Calculated properties

Calculations on Ga solute atom at an Al lattice site, coherent TB on (111), in Al3Sc (scandium trialuminide) (Pm-3m) (twinned by reflection) with PBEsol on rescaled r²SCAN geometries (VASP) (remark: not checked against measurements) yield a segregation energy at the site closest to the fault plane (negative = bound) of -0.034 eV.

Calculations on an O atom (bonded to 3 Ga; 3.57 Å from the defect) at an O vacancy (charge +2; the missing O was bonded to 3 Ga; nearest metals Ga at 1.6 Å, Ga at 2.5 Å, Ga at 2.7 Å, Ga at 3.2 Å and Ga at 3.3 Å) in amorphous-phase Ga2O3 with r2SCAN (remark: not checked against measurements; a learned potential made the glass; without the cell's charged background, about 0.2 eV higher per unit of positive charge; with the core hole its sign may differ) yield an O 1s XPS binding energy shift (initial-state approximation) referenced to the mean of all O sites in the defect-free film of 0.48 eV and an initial-state contribution to the O 1s binding energy shift, referenced to the same atom with no defect present of 0.27 eV.

With CCSD(T)//ωB97X-D3(BJ), we obtain for the gas-phase dissociative electron attachment e⁻ + InMe2(NEtMe) → InMe(NEtMe)⁻ + CH3 (remark: not checked against measurements) a thermodynamic energy threshold E_thr at 0 K of 1.07 eV.

Calculations on the first transition state in the aqueous cleavage of the Si-N bond of Si(NHSiH3)(NH2)2-NHSiH3 (a cluster model of silicon nitride) by HO2⁻ (keeping its O-O bond) (3 further explicit waters, etchant at 1 mol/L, associative path; at this point: Si-O forms) with ωB97M-V/SMD//B3LYP-D4 yield a Si(central)–N(leaving) Wiberg index of 0.77, an IAO-derived charge of the silicon center of 1.71 e, an IAO charge on the leaving N of -1.17 e and a Si-O Wiberg bond order (forming bond) of 0.17.

With rev-vdW-DF2, we obtain for the band of the bend of CH bonded to two C (the 3rd highest in wavenumber of 9 such; 2 modes per cell) at the reacting site after the step O-H* + SiPh(OMe)3 → O-SiPh(OMe)2* + MeOH on hydroxylated α-Al2O3(0001) surface with 15.3 bridging OH groups per nm² (computational cell 1.4 nm² in area) (remark: not checked against measurements; the product may have lower forms) an absolute IR intensity A per cell (E-field perpendicular to the surface) of 1.1 km/mol.

With CCSD(T)//ωB97X-D3(BJ), we obtain for the gas-phase dissociative ionization e⁻ + Hf(OMe)4 → Hf(OMe)3⁺ + OCH3 + 2 e⁻ (remark: not checked against measurements) a thermodynamic energy threshold E_thr at 0 K of 11.12 eV.

Calculations on an isolated slab with 8 metal-atom layers built from bulk P21/c HfO2 in the (011) orientation (surface substitution 3 O → 2 N, coverage 1 per 37 Å² on each side) with r²SCAN+rVV10 (remark: the same calculation in HSE06 missed its lab check; the k-mesh can miss a band edge) yield an IP (bulk VBM, average of both sides) of 5.34 eV.

Calculations on random substitution of molybdenum by gallium in Mo (molybdenum) (Im-3m) (12.0 for every 100 atomic sites of the perfect crystal) with PBEsol yield a Fermi-level DOS per atom of 0.60 states/(eV atom).

Calculations on the reaction NiCp(NO)* → Ni(NO)* + (Cp)* on Ni/Si-terminated NiSi(111) precovered with 4.3 I per nm² (slab area 1.16 × 10⁻¹⁴ cm² per cell) with rev-vdW-DF2 (remark: the saddle has no imaginary mode on a rigid slab; the layer rearranges into a higher form than its reference, and a lower one may exist; DFT didn't follow the whole path; the saddle is mainly another motion than the bond's breaking; further bonds break past the saddle) yield a Ni–C distance in the transition state, breaking bond of 2.11 Å, a net Bader charge on the adsorbate in the activated complex of -2.04 e and an E_ZPE(TS) − E_ZPE(IS) of -0.03 eV.

With LDA, we obtain for monoclinic (P21/c) Hf0.5Zr0.5O2 with Ba on 3.12% of the cation sites and W on 3.12% of the cation sites (stress-free, one quasi-random Hf15Zr15BaWO64 cell) (remark: not checked against measurements) a calculated bandgap (counting any defect levels) of 2.05 eV.

With HSE06-D3(BJ)//r²SCAN+rVV10 with a CCSD(T) cluster correction, we obtain for the etch step CF3(g) → CF3 (on the site's neighbour Si), with none of the surface's bonds parted (the first reaction of CF3• near the Si-Si back bond of (*Si)2(*SiF)SiF) on Si(100)(2×1) with two F atoms per dimer (one on each Si) (simulation box with 1.18 nm² in-plane area) (remark: not checked against measurements) a pre-reaction adsorption energy (negative = favorable) of -0.18 eV and an energy of reaction (infinitely separated reactants to product) of 0.05 eV.

With r2SCAN, we obtain for a Zn atom (bonded to 4 O; 3.57 Å from the defect) at interstitial H (charge -1; as a hydroxyl; nearest metals Zn at 2.4 Å, Zn at 2.5 Å, Zn at 2.5 Å, Zn at 2.6 Å and In at 3.0 Å) in amorphous In-Zn oxide (In:Zn = 2:1) (remark: such values missed their lab check; a learned potential made the glass; it may ionize in a larger cell; metals trap two of the electrons, and in HSE06 such forms are almost never as stable as charge +1) a ⁶⁷Zn quadrupole coupling C_Q (eQV_zz/h) of 22.4 MHz and an electric field gradient asymmetry parameter of 0.56.

Calculations on the elementary step AlI3* → AlI2* + I* on Al3Ta(110) (Al termination) with CH3O pre-adsorbed at 8.6 per nm² (slab area 1.4 × 10⁻¹⁴ cm² per cell) with r²SCAN+rVV10//rev-vdW-DF2 (remark: the same calculation in rev-vdW-DF2 missed its lab check on clean surfaces' barriers; the layer has a lower arrangement that the search missed; the surface itself rearranges; only an estimate, as no saddle converged) yield a transition-state level on the energy profile, with the gas-phase reactant as zero of 0.38 eV.

Calculations on a Ta atom (in C10H31N5Ta, which has no bond to the surface; bonded to 5 N) of reacted Ta(NMe2)5 (turned into C10H31N5Ta (with H from the slab, with no bond to the surface)) on β-Si3N4 (0001) with surface densities of 6.0 nm⁻² for OH and 6.0 nm⁻² for NH (adsorption density 0.67 nm⁻²) with r²SCAN on r²SCAN+rVV10 geometries (remark: the surface is metastable, as it has a lower form; other products may be lower) yield a Q_Bader of Ta (ground state) of 2.51 e, a Bader charge on core-ionised Ta, counting the hole's positive charge of 2.23 e and a gain in QTAIM electron population of the adsorbate due to the core hole (exaggerates the charge transfer) of 0.06.

With HSE06, we obtain for P replacing O in bixbyite indium oxide (q = +3, P displaced from the lattice site on relaxation, similar to a vacancy–interstitial complex) a P–O distance for the 2 nearest O atoms among the neighbors of P and of its initial site of 1.62 Å, a P–O stretching force constant for the 2 nearest O atoms among the neighbors of P and of its initial site of 22.6 eV/Å², an interatomic distance between P and the closest of the indium atoms neighboring it or its unrelaxed position of 2.43 Å, a radial force constant for the shortest P–In contact (counting In atoms neighbouring P or its unrelaxed site) of 10.8 eV/Å², a d(P–In) for the 2nd closest In neighboring P or its starting site of 2.71 Å and a P–In bond-stretching force constant k (2nd closest In among the neighbours of P and of its original site) of 4.6 eV/Å².

With r²SCAN+rVV10, we obtain for one H2O molecule in vitreous ZrSiO4 (most stable site in a single supercell, center 1.96 Å from the nearest unperturbed host atom, shortest guest–host distance d(H–O) = 1.60 Å, static) (remark: a learned potential made the glass; bonds of the glass change; for the intact gas, which may also react with the glass) a molecular Bader charge of 0.00 e, a maximum intramolecular bond length d_max of 1.007 Å, a greatest distance moved by any atom of the glass of 0.87 Å and a host strain energy of 0.61 eV.

Calculations on a C atom (bonded to H, O and 2 C) of intact adsorbed AlMe2(OiPr) on bare Al(111) (coverage 0.91 per nm²) with PBEsol ΔSCF on r²SCAN+rVV10 geometries (remark: not checked against measurements) yield a core-level C 1s binding-energy shift (relative to C bonded to H, O and 2 C in gaseous AlMe2(OiPr), after adding the adsorbate-free surface's work function) of -1.12 eV.

With r²SCAN on HSE06 geometries, we obtain for O on P's site next to interstitial H in zinc-blende InP (F-43m) (charge +1, spin 1/2, about C3v symmetry, nucleus: In with 4 P at 2.55 to 2.56 Å, 6.19 Å from the atom with the most spin, mean of 3 alike) (remark: this charge is never the stable one; the isotropic part lacks core polarization; in a test radical the isotropic part was over 25% off the all-electron value) a Fermi contact hyperfine parameter a of ¹¹⁵In of 93.0 MHz and an anisotropic ¹¹⁵In hyperfine interaction constant b (A∥ = a + 2b) of 6.71 MHz.

With r²SCAN+rVV10//rev-vdW-DF2, we obtain for the surface reaction O2(ads) → 2 O(ads) on O-precovered tetragonal WSi2(112) (Si termination, 12.9 O/nm²) (slab area 1.24 × 10⁻¹⁴ cm² per cell) (remark: the same calculation in rev-vdW-DF2 missed its lab check on clean surfaces' barriers; the surface itself rearranges; the layer rearranges into a higher form than its reference, and a lower one may exist; may include a further rebuilding of the surface; any barrier to entering the layer is left out) a transition-state level on the energy profile, with the gas-phase reactant as zero of -2.29 eV.

With r²SCAN+rVV10, we obtain for a 3-atom In cluster on TiN(111), with a full layer of NH in the places of the next N (lowest heaped or upright form) (remark: an idealized termination) a d_min(In-In) in the cluster of 3.06 Å, a shortest distance to a surface N atom of 2.27 Å, a net Bader charge of the cluster of 1.47 e, a net Hirshfeld spin moment of the cluster of 0.5 μ_B and a cluster–support adhesion energy, E_adh (gas-phase cluster fixed in the adsorbed geometry as reference, positive for binding) of 2.10 eV.

With HSE06, we obtain for N replacing O in A-lanthanum oxide (total magnetic moment 0 μB for q = +7 and 1 μB for q = +6, metastable configuration at q = +6) (remark: it has rearranged away from the named sites; one charge is never the lowest (negative U); an unsure charge correction; the host also self-traps holes; such values missed their lab check) a luminescence band width at 0 K for capture of a hole by the defect with charge +6 of 0.41 eV.

Calculations on an O atom (bonded to 3 Ga at 1.87 to 1.95 Å) (the higher in coupling of 2 such) in amorphous Ga-Zn oxide (Ga:Zn = 5:1) (defect-free, quenched sample 4) with r²SCAN with semicore states (remark: such values missed their lab check; a learned potential made the glass) yield a C_Q(¹⁷O) of 4.78 MHz.

Calculations on the aqueous-phase oxidation of Zn(OH)(H2O)2-SeH (a model cluster for ZnSe) with Br2 at the Zn-Se bond (microsolvated by 3 additional H2O, etchant at 1 M, multistep oxidative route, not the lowest identified) with ωB97M-V/C-PCM//B3LYP-D4 (remark: this method missed its lab check; rough, as a constrained structure stands in for a saddle; the vibrations don't confirm a saddle; the metal has fewer neighbors than in many solids, so may react far more easily than its film; the metal may hold too few waters; ωB97M-V's barriers on metals are below measured ones) yield a Gibbs energy of activation at 25 °C taken as the largest increase from the reactants or any preceding minimum of 12.5 kJ/mol.

With ωB97X-D3(BJ), we obtain for the gas-phase abstraction Al(CH3CH(CH3)O)(CH3)2 + CF3 → Al(CH3CH(CH3)O)(CH2)(CH3) + CHF3 a doublet TS entropy relative to isolated reactants (T = 298 K, p = 1 bar) of -177.3 J/(mol K) and a zero-point vibrational energy contribution to the enthalpy of activation from separated reactants along the doublet path of -9.5 kJ/mol.